First-principles data

- cubic LiPt7 in Fm-3m, No. 225, compare: mixture: LDA against the same mixture relaxed again LDA decomposition energy (compound minus competing-phase mixture) -37 meV/atom
- half-Heusler CaAuBi, compare: mixture: LDA against the same mixture relaxed again LDA decomposition energy (compound minus competing-phase mixture) -103 meV/atom
- tetragonal WMnPt6 in P4/mmm, No. 123, compare: mixture: LDA against the same mixture relaxed again LDA decomposition energy (compound minus competing-phase mixture) 50 meV/atom
- monoclinic Li3BaAg in P21/m, No. 11, compare: mixture: LDA against the same mixture relaxed again LDA decomposition energy (compound minus competing-phase mixture) 18 meV/atom
- orthorhombic Ti2ZnN in Cmcm, No. 63, compare: mixture: LDA against the same mixture relaxed again LDA decomposition energy (compound minus competing-phase mixture) -14 meV/atom
- monoclinic Cd2Ge2SbP3 in C2, No. 5, compare: mixture: LDA against the same mixture relaxed again LDA decomposition energy (compound minus competing-phase mixture) 44 meV/atom
- cubic Li8Ag5 in I-43m, No. 217, compare: mixture: LDA against the same mixture relaxed again LDA decomposition energy (compound minus competing-phase mixture) -6 meV/atom
- rhombohedral PtAg6 in R-3m, No. 166, compare: mixture: LDA against the same mixture relaxed again LDA decomposition energy (compound minus competing-phase mixture) 60 meV/atom